Calculated properties

1. Ba3PbRuO6 (R-3c): r2SCAN total magnetic moment per atom 0.00 μ_B/atom